Computed values

crystal	case	method	result
two-atom system of uncharged He and Lu in free space	lowest electronic state found	scalar-relativistic r2SCAN	HOMO eigenvalue at an interatomic distance of 0.8 Å -3.53 eV; HOMO eigenvalue at an interatomic distance of 0.9 Å -3.40 eV; HOMO eigenvalue at an interatomic distance of 1 Å -3.31 eV; HOMO eigenvalue at an interatomic distance of 1.1 Å -3.24 eV; HOMO eigenvalue at an interatomic distance of 1.2 Å -3.18 eV; HOMO eigenvalue at an interatomic distance of 1.3 Å -3.13 eV
an isolated pair of neutral In and La atoms	lowest electronic state found	scalar-relativistic r2SCAN	HOMO eigenvalue at an interatomic distance of 1.4 Å -3.70 eV; HOMO eigenvalue at an interatomic distance of 1.5 Å -3.65 eV; HOMO eigenvalue at an interatomic distance of 1.6 Å -3.55 eV; HOMO eigenvalue at an interatomic distance of 1.8 Å -3.34 eV; HOMO eigenvalue at an interatomic distance of 2 Å -3.14 eV; HOMO eigenvalue at an interatomic distance of 2.2 Å -2.96 eV
two-atom system of uncharged K and Ag in free space	lowest electronic state found	scalar-relativistic r2SCAN	HOMO eigenvalue at an interatomic distance of 2 Å -3.64 eV; HOMO eigenvalue at an interatomic distance of 2.2 Å -3.65 eV; HOMO eigenvalue at an interatomic distance of 2.4 Å -3.62 eV
two-atom system of uncharged C and Pb in free space	lowest electronic state found	scalar-relativistic r2SCAN	HOMO eigenvalue at an interatomic distance of 1.1 Å -6.78 eV; HOMO eigenvalue at an interatomic distance of 1.2 Å -6.73 eV; HOMO eigenvalue at an interatomic distance of 1.3 Å -6.60 eV; HOMO eigenvalue at an interatomic distance of 1.4 Å -6.43 eV; HOMO eigenvalue at an interatomic distance of 1.5 Å -6.23 eV; HOMO eigenvalue at an interatomic distance of 1.6 Å -6.04 eV
an isolated pair of neutral Al and Ba atoms	lowest electronic state found	scalar-relativistic r2SCAN	HOMO eigenvalue at an interatomic distance of 0.6 Å -3.61 eV; HOMO eigenvalue at an interatomic distance of 0.7 Å -3.67 eV; HOMO eigenvalue at an interatomic distance of 0.8 Å -3.39 eV; HOMO eigenvalue at an interatomic distance of 0.9 Å -3.40 eV; HOMO eigenvalue at an interatomic distance of 1 Å -3.23 eV; HOMO eigenvalue at an interatomic distance of 1.1 Å -3.89 eV
two-atom system of uncharged Rb and Re in free space	lowest electronic state found	scalar-relativistic r2SCAN	HOMO eigenvalue at an interatomic distance of 0.35 Å -3.49 eV; HOMO eigenvalue at an interatomic distance of 0.4 Å -4.97 eV; HOMO eigenvalue at an interatomic distance of 0.45 Å -5.95 eV; HOMO eigenvalue at an interatomic distance of 0.5 Å -6.05 eV; HOMO eigenvalue at an interatomic distance of 0.6 Å -5.88 eV; HOMO eigenvalue at an interatomic distance of 0.7 Å -5.76 eV
two-atom system of uncharged V and Co in free space	lowest electronic state found	scalar-relativistic r2SCAN	HOMO eigenvalue at an interatomic distance of 1.1 Å -3.20 eV; HOMO eigenvalue at an interatomic distance of 1.2 Å -3.12 eV; HOMO eigenvalue at an interatomic distance of 1.3 Å -3.04 eV; HOMO eigenvalue at an interatomic distance of 1.4 Å -2.95 eV; HOMO eigenvalue at an interatomic distance of 1.5 Å -2.89 eV; HOMO eigenvalue at an interatomic distance of 1.6 Å -2.85 eV
two-atom system of uncharged Se and Te in free space	lowest electronic state found	scalar-relativistic r2SCAN	HOMO eigenvalue at an interatomic distance of 0.7 Å -3.19 eV; HOMO eigenvalue at an interatomic distance of 0.8 Å -3.24 eV; HOMO eigenvalue at an interatomic distance of 0.9 Å -3.28 eV; HOMO eigenvalue at an interatomic distance of 1 Å -3.42 eV; HOMO eigenvalue at an interatomic distance of 1.1 Å -3.57 eV; HOMO eigenvalue at an interatomic distance of 1.2 Å -3.71 eV
two-atom system of uncharged Se and Hg in free space	lowest electronic state found	scalar-relativistic r2SCAN	HOMO eigenvalue at an interatomic distance of 2.4 Å -5.60 eV
an isolated pair of neutral Y and Ir atoms	lowest electronic state found	scalar-relativistic r2SCAN	HOMO eigenvalue at an interatomic distance of 0.35 Å -4.64 eV; HOMO eigenvalue at an interatomic distance of 0.4 Å -1.82 eV; HOMO eigenvalue at an interatomic distance of 0.45 Å -2.26 eV; HOMO eigenvalue at an interatomic distance of 0.5 Å -2.77 eV; HOMO eigenvalue at an interatomic distance of 0.6 Å -2.60 eV; HOMO eigenvalue at an interatomic distance of 0.7 Å -2.37 eV
two-atom system of uncharged As and Sb in free space	lowest electronic state found	scalar-relativistic r2SCAN	HOMO eigenvalue at an interatomic distance of 0.3 Å -2.93 eV; HOMO eigenvalue at an interatomic distance of 0.35 Å -3.76 eV; HOMO eigenvalue at an interatomic distance of 0.4 Å -1.07 eV; HOMO eigenvalue at an interatomic distance of 0.45 Å -2.64 eV; HOMO eigenvalue at an interatomic distance of 0.5 Å -3.75 eV; HOMO eigenvalue at an interatomic distance of 0.6 Å -3.26 eV
two-atom system of uncharged Mo and Os in free space	lowest electronic state found	scalar-relativistic r2SCAN	HOMO eigenvalue at an interatomic distance of 0.8 Å -4.57 eV; HOMO eigenvalue at an interatomic distance of 0.9 Å -4.33 eV; HOMO eigenvalue at an interatomic distance of 1 Å -4.21 eV; HOMO eigenvalue at an interatomic distance of 1.1 Å -4.12 eV; HOMO eigenvalue at an interatomic distance of 1.2 Å -3.75 eV; HOMO eigenvalue at an interatomic distance of 1.3 Å -3.61 eV
two-atom system of uncharged Ga and Pb in free space	lowest electronic state found	scalar-relativistic r2SCAN	HOMO eigenvalue at an interatomic distance of 1.4 Å -5.36 eV; HOMO eigenvalue at an interatomic distance of 1.5 Å -5.18 eV; HOMO eigenvalue at an interatomic distance of 1.6 Å -5.02 eV; HOMO eigenvalue at an interatomic distance of 1.8 Å -4.74 eV; HOMO eigenvalue at an interatomic distance of 2 Å -4.48 eV; HOMO eigenvalue at an interatomic distance of 2.2 Å -4.52 eV
two-atom system of uncharged Mg and Ca in free space	lowest electronic state found	scalar-relativistic r2SCAN	HOMO eigenvalue at an interatomic distance of 1.5 Å -3.10 eV; HOMO eigenvalue at an interatomic distance of 1.6 Å -3.14 eV; HOMO eigenvalue at an interatomic distance of 1.8 Å -3.08 eV; HOMO eigenvalue at an interatomic distance of 2 Å -2.89 eV; HOMO eigenvalue at an interatomic distance of 2.2 Å -3.29 eV; HOMO eigenvalue at an interatomic distance of 2.4 Å -3.17 eV
two-atom system of uncharged Sc and Hg in free space	lowest electronic state found	scalar-relativistic r2SCAN	HOMO eigenvalue at an interatomic distance of 0.3 Å -4.16 eV; HOMO eigenvalue at an interatomic distance of 0.35 Å -4.73 eV; HOMO eigenvalue at an interatomic distance of 0.4 Å -2.78 eV; HOMO eigenvalue at an interatomic distance of 0.45 Å -2.27 eV; HOMO eigenvalue at an interatomic distance of 0.5 Å -3.13 eV; HOMO eigenvalue at an interatomic distance of 0.6 Å -3.79 eV
two-atom system of uncharged Rh and Hg in free space	lowest electronic state found	scalar-relativistic r2SCAN	HOMO eigenvalue at an interatomic distance of 2.6 Å -4.44 eV
two-atom system of uncharged F and Ne in free space	lowest electronic state found	scalar-relativistic r2SCAN	HOMO eigenvalue at an interatomic distance of 0.07 Å -2.15 eV; HOMO eigenvalue at an interatomic distance of 0.1 Å -2.16 eV; HOMO eigenvalue at an interatomic distance of 0.125 Å -1.42 eV; HOMO eigenvalue at an interatomic distance of 0.15 Å -3.48 eV; HOMO eigenvalue at an interatomic distance of 0.2 Å -8.14 eV; HOMO eigenvalue at an interatomic distance of 0.25 Å -7.25 eV
two-atom system of uncharged Kr and Pt in free space	lowest electronic state found	scalar-relativistic r2SCAN	HOMO eigenvalue at an interatomic distance of 2.4 Å -4.48 eV; HOMO eigenvalue at an interatomic distance of 2.6 Å -5.11 eV
two-atom system of uncharged B and Tl in free space	lowest electronic state found	scalar-relativistic r2SCAN	HOMO eigenvalue at an interatomic distance of 0.5 Å -6.06 eV; HOMO eigenvalue at an interatomic distance of 0.6 Å -5.48 eV; HOMO eigenvalue at an interatomic distance of 0.7 Å -5.67 eV; HOMO eigenvalue at an interatomic distance of 0.8 Å -5.68 eV; HOMO eigenvalue at an interatomic distance of 0.9 Å -5.75 eV; HOMO eigenvalue at an interatomic distance of 1 Å -5.83 eV
two-atom system of uncharged Sr and Sb in free space	lowest electronic state found	scalar-relativistic r2SCAN	HOMO eigenvalue at an interatomic distance of 0.3 Å -4.10 eV; HOMO eigenvalue at an interatomic distance of 0.35 Å -3.46 eV; HOMO eigenvalue at an interatomic distance of 0.4 Å -3.65 eV; HOMO eigenvalue at an interatomic distance of 0.45 Å -3.71 eV; HOMO eigenvalue at an interatomic distance of 0.5 Å -3.87 eV; HOMO eigenvalue at an interatomic distance of 0.6 Å -3.69 eV
an isolated pair of neutral Co and Sr atoms	lowest electronic state found	scalar-relativistic r2SCAN	HOMO eigenvalue at an interatomic distance of 0.6 Å -2.25 eV; HOMO eigenvalue at an interatomic distance of 0.7 Å -2.80 eV; HOMO eigenvalue at an interatomic distance of 0.8 Å -2.84 eV; HOMO eigenvalue at an interatomic distance of 0.9 Å -2.89 eV; HOMO eigenvalue at an interatomic distance of 1 Å -2.89 eV; HOMO eigenvalue at an interatomic distance of 1.1 Å -2.87 eV
two-atom system of uncharged Br and Ir in free space	lowest electronic state found	scalar-relativistic r2SCAN	HOMO eigenvalue at an interatomic distance of 1.4 Å -5.18 eV; HOMO eigenvalue at an interatomic distance of 1.5 Å -5.28 eV; HOMO eigenvalue at an interatomic distance of 1.6 Å -5.44 eV; HOMO eigenvalue at an interatomic distance of 1.8 Å -5.07 eV; HOMO eigenvalue at an interatomic distance of 2 Å -4.95 eV; HOMO eigenvalue at an interatomic distance of 2.2 Å -5.44 eV
two-atom system of uncharged Hg and Bi in free space	lowest electronic state found	scalar-relativistic r2SCAN	HOMO eigenvalue at an interatomic distance of 0.45 Å -2.30 eV; HOMO eigenvalue at an interatomic distance of 0.5 Å -1.92 eV; HOMO eigenvalue at an interatomic distance of 0.6 Å -3.13 eV; HOMO eigenvalue at an interatomic distance of 0.7 Å -2.92 eV; HOMO eigenvalue at an interatomic distance of 0.8 Å -1.92 eV; HOMO eigenvalue at an interatomic distance of 0.9 Å -1.92 eV
an isolated pair of neutral Sr and Mo atoms	lowest electronic state found	scalar-relativistic r2SCAN	HOMO eigenvalue at an interatomic distance of 0.8 Å -5.56 eV; HOMO eigenvalue at an interatomic distance of 0.9 Å -5.79 eV; HOMO eigenvalue at an interatomic distance of 1 Å -4.85 eV; HOMO eigenvalue at an interatomic distance of 1.1 Å -5.37 eV; HOMO eigenvalue at an interatomic distance of 1.2 Å -4.42 eV; HOMO eigenvalue at an interatomic distance of 1.3 Å -3.92 eV
two-atom system of uncharged Nb and Ag in free space	lowest electronic state found	scalar-relativistic r2SCAN	HOMO eigenvalue at an interatomic distance of 1.3 Å -3.84 eV; HOMO eigenvalue at an interatomic distance of 1.4 Å -4.08 eV; HOMO eigenvalue at an interatomic distance of 1.5 Å -3.99 eV; HOMO eigenvalue at an interatomic distance of 1.6 Å -3.99 eV; HOMO eigenvalue at an interatomic distance of 1.8 Å -3.94 eV; HOMO eigenvalue at an interatomic distance of 2 Å -3.88 eV
an isolated pair of neutral Ag and Te atoms	lowest electronic state found	scalar-relativistic r2SCAN	HOMO eigenvalue at an interatomic distance of 0.35 Å -4.62 eV; HOMO eigenvalue at an interatomic distance of 0.4 Å -4.87 eV; HOMO eigenvalue at an interatomic distance of 0.45 Å -4.59 eV; HOMO eigenvalue at an interatomic distance of 0.5 Å -3.79 eV; HOMO eigenvalue at an interatomic distance of 0.6 Å -3.46 eV; HOMO eigenvalue at an interatomic distance of 0.7 Å -2.39 eV
two-atom system of uncharged P and Br in free space	lowest electronic state found	scalar-relativistic r2SCAN	HOMO eigenvalue at an interatomic distance of 0.5 Å -3.27 eV; HOMO eigenvalue at an interatomic distance of 0.6 Å -3.27 eV; HOMO eigenvalue at an interatomic distance of 0.7 Å -3.10 eV; HOMO eigenvalue at an interatomic distance of 0.8 Å -3.30 eV; HOMO eigenvalue at an interatomic distance of 0.9 Å -3.29 eV; HOMO eigenvalue at an interatomic distance of 1 Å -3.30 eV
two-atom system of uncharged In and Lu in free space	lowest electronic state found	scalar-relativistic r2SCAN	HOMO eigenvalue at an interatomic distance of 0.9 Å -3.81 eV; HOMO eigenvalue at an interatomic distance of 1 Å -3.51 eV; HOMO eigenvalue at an interatomic distance of 1.1 Å -4.19 eV; HOMO eigenvalue at an interatomic distance of 1.2 Å -4.27 eV; HOMO eigenvalue at an interatomic distance of 1.3 Å -4.29 eV; HOMO eigenvalue at an interatomic distance of 1.4 Å -3.94 eV
two-atom system of uncharged Mg and P in free space	lowest electronic state found	scalar-relativistic r2SCAN	HOMO eigenvalue at an interatomic distance of 0.4 Å -4.65 eV; HOMO eigenvalue at an interatomic distance of 0.45 Å -5.70 eV; HOMO eigenvalue at an interatomic distance of 0.5 Å -5.49 eV; HOMO eigenvalue at an interatomic distance of 0.6 Å -6.08 eV; HOMO eigenvalue at an interatomic distance of 0.7 Å -6.31 eV; HOMO eigenvalue at an interatomic distance of 0.8 Å -6.28 eV
two-atom system of uncharged Ti and I in free space	lowest electronic state found	scalar-relativistic r2SCAN	HOMO eigenvalue at an interatomic distance of 2 Å -3.27 eV; HOMO eigenvalue at an interatomic distance of 2.2 Å -3.56 eV; HOMO eigenvalue at an interatomic distance of 2.4 Å -3.90 eV
two-atom system of uncharged V and Ge in free space	lowest electronic state found	scalar-relativistic r2SCAN	HOMO eigenvalue at an interatomic distance of 0.25 Å -5.89 eV; HOMO eigenvalue at an interatomic distance of 0.3 Å -5.41 eV; HOMO eigenvalue at an interatomic distance of 0.35 Å -4.88 eV; HOMO eigenvalue at an interatomic distance of 0.4 Å -6.32 eV; HOMO eigenvalue at an interatomic distance of 0.45 Å -5.12 eV; HOMO eigenvalue at an interatomic distance of 0.5 Å -4.24 eV
two-atom system of uncharged Ni and Sn in free space	lowest electronic state found	scalar-relativistic r2SCAN	HOMO eigenvalue at an interatomic distance of 1.3 Å -4.41 eV; HOMO eigenvalue at an interatomic distance of 1.4 Å -4.20 eV; HOMO eigenvalue at an interatomic distance of 1.5 Å -4.28 eV; HOMO eigenvalue at an interatomic distance of 1.6 Å -4.45 eV; HOMO eigenvalue at an interatomic distance of 1.8 Å -4.65 eV; HOMO eigenvalue at an interatomic distance of 2 Å -4.43 eV